Simulation summary

Calculations on brittle cleavage parallel to the (001) crystallographic plane of bismuth oxyselenide in #139 (anti-ThCr2Si2-type structure, cut between atomic planes 1.81 Å apart, with Se outermost on one side and Bi on the other) with DFT-r2SCAN (remark: not checked against measurements) yield a peak traction (in rigid separation) of 15.0 GPa and an opening at the peak traction of 0.91 Å. With DFT-r2SCAN, we obtain for cleavage on the (01-12) plane of SiO2 in P3121 (α-quartz structure, cut between atomic planes 0.23 Å apart, with O outermost on one side and Si on the other) (remark: not checked against measurements; the indices depend on the axes' setting, which may be turned 180° about c from the usual one) a peak traction (in rigid separation) of 53.5 GPa and an opening at the peak traction of 0.6 Å.